Calculated properties

r2SCAN with HSE06 band edges predicts that the Au<sub>Sc</sub> defect in cubic scandium(III) oxide (substitutional on Wyckoff letter d (multiplicity 24), surrounded by 6 oxygen atoms averaging 2.12 Å away) (remark: a further charge may be stable) has a q<sub>max</sub> (stable charge states) of 2 e and a lowest thermodynamically stable charge state of -2 e.

RPBE on rescaled rev-vdW-DF2 geometries gives inward migration of O at the mixed Mo/Si-terminated (110) surface of tetragonal MoSi<sub>2</sub> (most weakly bound O adatom at a coverage of 5.6 atoms/nm² (3 per cell), the rest remaining adsorbed, from its most stable surface site to its most stable subsurface site within 2.15 Å of the surface) (remark: not checked against measurements; the saddle leads to a state with another adatom moved) an overall activation energy (no ZPE) of 2.09 eV.

r2SCAN+rVV10 predicts that Bi_6 on hydroxylated monoclinic HfO<sub>2</sub>(-111) (2.3 terminal, 2.3 bridging OH per nm²) (non-reacted adsorption configuration) (remark: this method missed its lab check) has an energy of the non-flat (heaped or upright) geometry referenced to the flat-lying geometry of -1.48 eV.

rev-vdW-DF2//r2SCAN+rVV10 gives the reaction S(g) → S(surface) on rearranged form of bare C54-TiSi2(001), after adsorbing 0.6 S per nm² (1.57 nm² cell) (remark: not checked against measurements; a rebuilt layer, which a real surface needn't reach) an average ΔE of reaction over the coverage range from zero to the present coverage of -5.33 eV.

DFT-PBEsol predicts that the band of the Si-Br stretch of Br bonded to Si (mixed with the motion of the slab's own bonds; one mode per cell) at the reacting site before the step Br* + H* → HBr(g) (at the two atoms of one dimer (Si-Br and Si-H)) on otherwise clean Si(001)-2×1 (2.4 nm² cell) has a harmonic frequency ω of 424 cm^-1.

r2SCAN ΔSCF on HSE06 geometries gives an N atom (bonded to 2 Si at 1.62 to 1.68 Å with an angle of 132°; 4.0 Å from the defect's centre; 0.4 Å into the amorphous Si3N4 from the interface) at a Si vacancy (charge 0; 2.5 Å into the Si from the interface) in a stack of Si(001)–Si<sub>3</sub>N<sub>4</sub> interface (remark: atoms' shifts narrowly missed their lab check; one small model of the interface; atoms move off their sites) a ΔBE(N 1s) vs. the interior mean of defect-free amorphous Si<sub>3</sub>N<sub>4</sub> of -1.61 eV.

r2SCAN+rVV10 gives antipolar orthorhombic (Pbca) HfO2 with Y on 6.25% of the cation sites and Nb on 6.25% of the cation sites (clamped to the polar phase's (001) plane at -2% biaxial strain, in its own lowest orientation, one quasi-random Hf28Y2Nb2O64 cell) (remark: not checked against measurements) an energy referenced to the polar Pca21 film of -47.8 meV per formula unit.

PBE0-D3(BJ)//ωB97X-D3(BJ) gives an intermediate of the gas-phase ligand exchange Ru(Me-amd)2(CO)2 + AlCl3 → Ru(Me-amd)Cl(CO)2 + Al(Me-amd)Cl2 (singlet, with both the old and the new bonds; Me-amd: N,N'-dimethylacetamidinate) (remark: not checked against measurements) an enthalpy change from the free reactants at 298 K of -184.1 kJ mol⁻¹.

HSE06-D3(BJ)//r2SCAN+rVV10 with a ωB97M-V cluster correction gives the etch step (*Ge)GeBr3 + HBr(g) → *GeH + GeBr4(g) (HBr breaking the last Ge-Ge back bond; once the site has reacted with 2 Br2) on germanium (100) surface in the 2×1 reconstruction with one bromine atom at each end of every dimer (1.28 nm² surface cell) (remark: r2SCAN+rVV10 missed its lab check on barriers; a barrierless path may exist; a higher saddle may lie on the way; includes the strain of a crowded layer; may include the relief of strain in an etched pit; other bonds change too; the saddle covers only a later part of the step; the saddle covers only part of the step) a ΔE‡_rev (adsorbed products → TS) of 2.59 eV.

DFT-HSE06 gives an added N atom (bonded to 3 Si at 1.77 to 2.02 Å; 0.3 Å into the amorphous SiO2 from the interface at the Si face (0001) of 4H-SiC) at a C dangling bond (backed by three Si, a C adatom over a second-layer C) with N in place of the C (charge 0; 0.3 Å into the amorphous SiO2 from the interface at the Si face (0001) of 4H-SiC) in a stack of SiO<sub>2</sub> on 4H-SiC(0001) and (000-1) (remark: one small model of the interface; atoms move off their sites) a ground-state IAO charge of N of -1.04 e.

DD-r2SCAN predicts that a Cl<sub>O</sub>-Y<sub>Al</sub> pair in corundum (aluminium oxide) (most stable configuration of each charge state) (remark: the supercell may bias an open shell's anisotropy; not checked against measurements) has a lowest principal value of the elastic dipole tensor for q = +2, E<sub>F</sub> = E<sub>VBM</sub> (positive = expansive) of 32.8 eV, an elastic dipole P<sub>mid</sub> (intermediate eigenvalue, positive for outward expansion of the crystal), charge +2, E<sub>F</sub> = VBM of 40.3 eV and a highest principal component of the elastic dipole tensor, P<sub>max</sub> (charge state +2, Fermi level at the valence band maximum, positive for expansion of the host) of 54.4 eV.

HISS predicts that indium vacancy near the a-HfO<sub>2</sub>/a-In<sub>2</sub>O<sub>3</sub> interface (within non-crystalline In<sub>2</sub>O<sub>3</sub>, 3.0 Å from interface no. 1) (remark: one site in one model; a metastable level in HSE06; the glass itself may hold the carrier; includes a wider rearrangement of the stack; the same calculation in HSE06 missed its lab check) has a (+1/0) charge transition level above the a-In<sub>2</sub>O<sub>3</sub> VBM of 1.99 eV and a (-2/-3) charge transition level above the a-In<sub>2</sub>O<sub>3</sub> VBM of 2.17 eV.

DFT-HSE06 predicts that the Ni<sub>Y</sub> defect in cubic yttrium(III) oxide (charge -2, spin 1/2, on the Y site with 6 O at a mean 2.28 Å, about C1 symmetry, nucleus: O with 1 Ni at 2.01 Å and 3 Y at 2.22 to 2.31 Å, 2.01 Å from the atom with the most spin) has a Fermi contact hyperfine coupling a<sub>iso</sub> of ¹⁷O of -8.13 MHz, a ¹⁷O anisotropic hfi parameter (A∥ − a)/2 of -2.62 MHz, a quadrupolar coupling constant χ of oxygen-17 of -2.09 MHz, an asymmetry of the EFG tensor of 0.19, a spin-up minus spin-down electron count in the atom's Voronoi cell of 0.004 electrons and a l = 0 projected spin population in the atom's PAW sphere of 0.001 electrons.

LDA on r2SCAN+rVV10 geometries predicts that a free-standing (-111) film of 6 cation layers cut from monoclinic (P21/c) ZrO2 (bare, doped with 1 Y for Zr and 1 interstitial H per 44 Å² cell, dopants in the outermost cation layer) (remark: the same calculation in r2SCAN+rVV10 missed its lab check) has an E<sub>seg</sub>(Y) relative to the slab's central layers (negative means segregation is preferred) of -1.448 eV per Y.

rev-vdW-DF2 predicts that an ordered monolayer of the phosphonic acid C6H7O3P (R-PO(OH)2 → RPO3H* + ½ H2, R = phenyl) on clean Cu(110) (3.19 molecules/nm², 2 per cell) (remark: not checked against measurements; a thicker slab binds a little more weakly) has a grafting energy per molecule from the vapour onto the ungrafted surface (favourable when negative) of -2.12 eV and an areal reaction energy ΔE/A (uncoated surface and gas as reference, ΔE < 0 favorable) of -6.8 eV/nm².

r2SCAN molecular dynamics gives one impact of a neutral 25 eV Ar atom on reconstructed amorphous SiO<sub>2</sub> with F (incident along the normal, aimed at a point 0.1 Å from the highest atom, which is F, on a line that passes 0.10 Å from F 0.8 Å above the top and 1.02 Å from Si 0.4 Å below the top, slab at 0 K, depths below the host's highest atom, negative above it) (remark: the total energy wasn't well conserved; one trajectory, not a mean; a learned potential made the glass) a projectile kinetic energy at 109.3 fs of 0.66 eV, a projectile kinetic energy at 309.9 fs of 0.76 eV, a projectile kinetic energy at 513.9 fs of 0.32 eV, a projectile kinetic energy at 708.9 fs of 0.56 eV and a projectile kinetic energy at 945.9 fs of 0.54 eV.

RPBE on r2SCAN geometries predicts that Cr diffusing by the vacancy mechanism in molybdenum monophosphide [P-6m2] (replacing molybdenum, with a molybdenum-site vacancy as its partner) (remark: not checked against measurements; activation energies built on it missed their lab check) has a migration energy in the (001) plane of 3.78 eV, an E<sub>m</sub> (3D), upper bound of 5.06 eV and an E<sub>saddle</sub>,max (solute hops) − E<sub>min</sub> (solute–vacancy pair) of 2.22 eV.

r2SCAN+rVV10//rev-vdW-DF2 predicts that the reaction CH3CH2OH* → CH2CH2OH* + H* on Mo(110) precovered with 2.3 (Cp) per nm² (1.75 nm² cell) (remark: the same calculation in rev-vdW-DF2 missed its lab check on clean surfaces' barriers) has an energy barrier for the surface reaction from the adsorbed initial state of 0.86 eV and a reverse barrier referenced to the products adsorbed separately of 1.36 eV.

RPBE//rev-vdW-DF2 predicts that SiBr<sub>2</sub>CH<sub>3</sub> on Si-terminated Mo<sub>5</sub>Si<sub>3</sub>(110) (remark: the same calculation in rev-vdW-DF2 missed its lab check) has a formation energy referenced to gas-phase CH<sub>4</sub>, SiH<sub>4</sub>, HBr and H<sub>2</sub> of -1.21 eV.

rev-vdW-DF2 gives the reaction Rh(Me-amd)(CO)2* → Rh(Me-amd)(CO)* + CO* on Rh(111) precovered with 6.4 CH3 per nm² (1.57 nm² cell, Me-amd: N,N'-dimethylacetamidinate) (remark: the saddle has no imaginary mode on a rigid slab) a r(Rh···C) of the scissile bond in the transition structure of 2.35 Å, a q<sub>Bader</sub>(ads) at the TS of -0.43 e and a ZPVE correction to the forward barrier height of -0.05 eV.

rev-vdW-DF2 gives the band of the torsion of CH3 bonded to N (the higher in wavenumber of 2 such; 3 modes per cell) at the reacting site after the step C-H* + Hf(NMe2)4 → C-Hf(NMe2)3* + HNMe2 on hydrogen-terminated diamond (111) surface with one H on each surface C (cell area 0.9 nm²) (remark: not checked against measurements; the product may have lower forms) an IR intensity per cell with the field normal to the surface of 6.4 km/mol.

DFT-PBEsol predicts that Ni_4/ZnO(10-10) (wurtzite, bare surface) (lowest total energy among the structures sampled, no cluster-surface reaction) (remark: the same calculation in r2SCAN+rVV10 missed its lab check; the intact adatom is only metastable; the flat form isn't level) has a binding energy per atom relative to isolated adatoms (positive = bound) of 0.87 eV.

r2SCAN with HSE06 band edges gives the P<sub>Al</sub> defect in magnesium aluminum oxide spinel (remark: a further charge may be stable) a q<sub>max</sub> (stable charge states) of 2 e and a lowest thermodynamically stable charge state of 0.00 e.

LAK on r2SCAN geometries gives an O atom (bonded to 1 In, 1 Ga and 2 Zn; 3.50 Å from the defect) at an O vacancy with one H 3.6 Å away (charge -1; as H on metal; the missing O was bonded to 2 In and 2 Zn; the metals nearest to the vacant site are In at 1.8 Å, In at 2.1 Å, Zn at 2.3 Å, Zn at 2.4 Å and In at 3.5 Å) in amorphous In-Ga-Zn-O (In:Ga:Zn = 1:1:4) (remark: such values missed their lab check; a learned potential made the glass; it may ionize in a larger cell; metals trap two of the electrons, and in HSE06 such forms are almost never as stable as charge +1) a ¹⁷O C_Q of 2.48 MHz.